{"compound": "a-Si30.7B9.2O30.1N30.1", "method": "r2SCAN+rVV10", "remark": "a learned potential made the glass", "mean Born charge (B) [e]": 2.09, "mean Born charge (N) [e]": -2.13, "mean Born charge (O) [e]": -1.82, "mean Born charge (Si) [e]": 3.24}
{"compound": "a-In26.4Ga13.6O60", "method": "r2SCAN+rVV10", "remark": "a learned potential made the glass", "mean Born charge (Ga) [e]": 2.94, "mean Born charge (In) [e]": 3.26, "mean Born charge (O) [e]": -2.10}
{"compound": "a-SiTe (atomic ratio Si:Te = 44:56)", "method": "r2SCAN+rVV10", "remark": "a learned potential made the glass", "mean Born charge (Si) [e]": 1.22, "mean Born charge (Te) [e]": -0.96}
{"compound": "a-Te–O–Li–Zn (23.2 at.% Te, 58.9 at.% O, 10.7 at.% Li and 7.1 at.% Zn)", "method": "r2SCAN+rVV10", "remark": "a learned potential made the glass", "mean Born charge (Li) [e]": 1.13, "mean Born charge (O) [e]": -1.96, "mean Born charge (Te) [e]": 3.74, "mean Born charge (Zn) [e]": 2.29}
{"compound": "amorphous Sn58In42 oxide", "method": "r2SCAN+rVV10", "remark": "a learned potential made the glass", "mean Born charge (In) [e]": 3.34, "mean Born charge (O) [e]": -2.10, "mean Born charge (Sn) [e]": 4.05}
{"compound": "a-Ta22.6Nb3.5Hf2.9O71", "method": "r2SCAN+rVV10", "remark": "a learned potential made the glass", "mean Born charge (Hf) [e]": 5.55, "mean Born charge (Nb) [e]": 5.69, "mean Born charge (O) [e]": -2.47, "mean Born charge (Ta) [e]": 6.18}
{"compound": "a-Si20.9Ca18.6O60.5", "method": "r2SCAN+rVV10", "remark": "a learned potential made the glass", "mean Born charge (Ca) [e]": 2.34, "mean Born charge (O) [e]": -1.77, "mean Born charge (Si) [e]": 3.02}
{"compound": "amorphous Al61Li20Sr19 oxide", "method": "r2SCAN+rVV10", "remark": "a learned potential made the glass", "mean Born charge (Al) [e]": 2.54, "mean Born charge (Li) [e]": 1.02, "mean Born charge (O) [e]": -1.83, "mean Born charge (Sr) [e]": 2.41}
{"compound": "a-In32.1Si6.6O61.3", "method": "r2SCAN+rVV10", "remark": "a learned potential made the glass", "mean Born charge (In) [e]": 3.25, "mean Born charge (O) [e]": -2.05, "mean Born charge (Si) [e]": 3.25}
{"compound": "a-Al17.9Y9.6Si7.6Hf4.8O48.7N11.4", "method": "r2SCAN+rVV10", "remark": "a learned potential made the glass", "mean Born charge (Al) [e]": 2.76, "mean Born charge (Hf) [e]": 4.38, "mean Born charge (N) [e]": -2.41, "mean Born charge (O) [e]": -2.09, "mean Born charge (Si) [e]": 3.17, "mean Born charge (Y) [e]": 3.73}
{"compound": "a-GeTeSeS (atomic ratio Ge:Te:Se:S = 22:5:66:7)", "method": "r2SCAN+rVV10", "remark": "a learned potential made the glass", "mean Born charge (Ge) [e]": 2.41, "mean Born charge (S) [e]": -1.41, "mean Born charge (Se) [e]": -0.70, "mean Born charge (Te) [e]": 0.53}
{"compound": "a-Al21.1B9.8Si6.3Sr2O60.9", "method": "r2SCAN+rVV10", "remark": "a learned potential made the glass", "mean Born charge (Al) [e]": 2.72, "mean Born charge (B) [e]": 2.20, "mean Born charge (O) [e]": -1.70, "mean Born charge (Si) [e]": 3.14, "mean Born charge (Sr) [e]": 2.46}
{"compound": "amorphous As31Ge24Se37Te8", "method": "r2SCAN+rVV10", "remark": "a learned potential made the glass", "mean Born charge (As) [e]": 0.43, "mean Born charge (Ge) [e]": 2.11, "mean Born charge (Se) [e]": -1.49, "mean Born charge (Te) [e]": -0.82}
{"compound": "a-Si20.4B11.6Ba8O47.4N12.6", "method": "r2SCAN+rVV10", "remark": "a learned potential made the glass", "mean Born charge (B) [e]": 2.04, "mean Born charge (Ba) [e]": 2.63, "mean Born charge (N) [e]": -2.05, "mean Born charge (O) [e]": -1.77, "mean Born charge (Si) [e]": 3.19}
{"compound": "a-Al17.4Si10.7P5.5Li3.3O63", "method": "r2SCAN+rVV10", "remark": "a learned potential made the glass", "mean Born charge (Al) [e]": 2.76, "mean Born charge (Li) [e]": 1.11, "mean Born charge (O) [e]": -1.66, "mean Born charge (P) [e]": 3.41, "mean Born charge (Si) [e]": 3.14}
{"compound": "amorphous La57Hf43 oxide", "method": "r2SCAN+rVV10", "remark": "a learned potential made the glass", "mean Born charge (Hf) [e]": 4.80, "mean Born charge (La) [e]": 4.17, "mean Born charge (O) [e]": -2.59}